DFT results

Within r²SCAN molecular dynamics, the recoil ejection of HfF4 from the surface of rearranged form of fluorinated monoclinic HfO2(-111), with F, then modified (O replaced by 2 F: 4.6 per nm²) (outward-normal kick to the whole HfF4 group incl. shared ligands, 2 Hf-F and 2 F-Hf bonds to the surface, Hf 1.26 Å below the highest atom, 1.31 nm² cell, 0 K, single trajectory at 4.253 eV recoil) (remark: may be off, as the trajectory didn't conserve energy well) is found to have a maximum restoring force on HfF4 of 3.66 eV/Å, a height gain of the HfF4 at peak restoring force of 0.39 Å, a polar ejection angle θ of HfF4 at the moment of escape of 52 degrees, a lateral KE of the ejected HfF4 as it comes clear of 0.34 eV, a rovibrational kinetic energy of HfF4 as it clears the surface of 0.27 eV and a slab kinetic energy as HfF4 clears the surface of 0.69 eV.